When Cmcm ZrSi2(010) on Pm-3n W(100) is calculated with r2SCAN+rVV10, the interface separation energy is 5.58 J m⁻², the minimum distance across the interface d_min is 2.47 Å and the contact potential difference is -0.65 eV.
When In(101)/SrGa2Te4(010) is calculated with r2SCAN+rVV10 (remark: this method failed a lab check: work of separation), the interface separation energy is 0.43 J m⁻².
When Fd-3m MgCu2(100) on I4/mmm TiAl3(001) is calculated with r2SCAN+rVV10, the interface separation energy is 2.92 J m⁻², the minimum distance across the interface d_min is 2.35 Å and the contact potential difference is -0.01 eV.
When ErMg(100)/HfS2(0001) is calculated with r2SCAN+rVV10 (remark: this method failed a lab check: work of separation), the interface separation energy is 2.29 J m⁻².
We ran r2SCAN+rVV10 on KTbS2(10-14)/TlBiS2(10-14) and found that its interface separation energy is 0.93 J m⁻², its minimum distance across the interface d_min is 2.76 Å and its interfacial dipole is -0.49 eV.
When P63/mmc Hf(0001) on R-3m PtCoO2(01-12) is calculated with r2SCAN+rVV10, the interface separation energy is 4.61 J m⁻², the minimum distance across the interface d_min is 2.16 Å and the contact potential difference is -0.44 eV.
We ran r2SCAN+rVV10 on P63/mmc Co(0001) on P-62m NaO(10-10) (remark: this method failed a lab check: work of separation) and found that its interface separation energy is 2.11 J m⁻².
We ran r2SCAN+rVV10 on the interface between CuPd(110) and anti-anatase-structured Mo2N(101) and found that its work of interfacial separation per unit area is 3.20 J m⁻², its work of adhesion Wad (at most 2γ_metal) is 3.20 J m⁻², its angle of contact is 50 ° and its film–substrate separation is 1.80 Å.
We ran r2SCAN+rVV10 on P21/c MoO2(100) on Pmc21 ScAlN2(100) [wurtzite (11-20)] (remark: this method failed a lab check: work of separation) and found that its interface separation energy is 2.96 J m⁻².
We ran r2SCAN+rVV10 on the interface between Ag(111) and litharge-structured PbO(001) (remark: this method failed a lab check: a work of adhesion's change between two substrates) and found that its work of interfacial separation per unit area is 0.58 J m⁻², its work of adhesion Wad (at most 2γ_metal) is 0.58 J m⁻² and its angle of contact is 122 °.
We ran r2SCAN+rVV10 on ZnSnAs2(100)/Ba2MgWO6(100) and found that its interface separation energy is 1.14 J m⁻², its minimum distance across the interface d_min is 1.95 Å and its interfacial dipole is 2.28 eV.
We ran r2SCAN+rVV10 on In(101)/cubic CdS(110) (remark: this method failed a lab check: work of separation) and found that its interface separation energy is 0.58 J m⁻².